Computed values

Compound & Space group & System & Functional & Remark & Result & measured \\
\hline
V$_{2}$CrMo$_{2}$ & I4mm & - & r2SCAN & - & near-Fermi-level density of states (DOS, window half-width ≈ 0.4 eV) 0.673 states/eV per atom; Γ-point frequency of the computational cell's topmost phonon branch 316.5 cm-1; mixing energy relative to V$_{2}$Cr$_{3}$ and V$_{2}$Mo$_{3}$ in the I4/mmm structure 26.63 meV atom⁻¹ & - \\
Na$_{2}$TiCrS$_{4}$ & P2/m & lattice fixed to that of Na$_{2}$TiCrSe$_{4}$ & WC & - & spin polarization around the Fermi energy 99.77 %; maximum spin magnetic moment on a single atom 3.360 Bohr magnetons & - \\
La$_{4}$Te$_{3}$SeS$_{3}$ & C2 & - & vdW-DF-cx & - & calculated bandgap energy 1.50 eV & - \\
YCo$_{2}$Ge$_{2}$ & I4/mmm & -1.5% equibiaxial strain in (001) & LDA & - & calculated bandgap energy 0.00 eV & - \\
TiGaSi & Cmcm & [010] axis strained uniaxially by -0.8% & HSE06 & - & softest optical mode frequency at q = 0 (negative if unstable) 109.1 cm-1 & - \\
Na2SrOsO6 & Fm-3m & - & PBEsol & - & E$_{f}$ -1.57 eV per atom & - \\
BaPdCdGa & R3m & - & r2SCAN & - & E$_{f}$ -0.51 eV per atom & - \\
Al$_{5}$Sn & Cmmm & - & PET-OMAD-S (machine-learned potential) & without LO-TO splitting & maximum zone-center phonon frequency (no LO-TO splitting) 270 cm-1 & - \\
Y$_{2}$CN$_{2}$O$_{2}$ & P-3m1 & +4.5% shear, axes [11-20] and [1-100] & optB88-vdW & - & E$_{strained}$ − E$_{unstrained}$ 4.227 meV atom⁻¹; shear stress 2.166 GPa & - \\
CaYPdAg & F-43m & - & MACE-MPA-0 (machine-learned potential) & - & E$_{f}$ -0.54 eV per atom & - \\
La$_{2}$Se$_{3}$ & P-3m1 & - & r2SCAN+D3(BJ) & - & calculated bandgap energy 2.16 eV & La2Se3 (I-43d): band gap = 2.3 eV \\
CoNiP & P4/nmm & - & HSE06 & - & softest optical mode frequency at q = 0 (negative if unstable) 89.96 cm-1 & - \\
PtPdIn & C2/m & - & PBEsol & - & average volume per atom 16.3 Å3/atom & - \\
D019 Fe3Ga & P63/mmc & -0.8% uniaxial strain along [0001] & HSE06 & doubtful; without LO-TO splitting & maximum zone-center phonon frequency (no LO-TO splitting) 307 cm-1 & - \\
Sr7CaAs4 & R3m & - & PET-MAD-S 1.6 (machine-learned potential) & - & E$_{f}$ -1.09 eV per atom & - \\
Na2PbI4 & Cmmm & +2.4% biaxial strain in the (001) plane, other dimensions held & r2SCAN & - & softest optical mode frequency at q = 0 (negative if unstable) 33.25 cm-1; average ε$_{∞}$ 3.814; long-wavelength index of refraction (isotropic average) 1.953 & - \\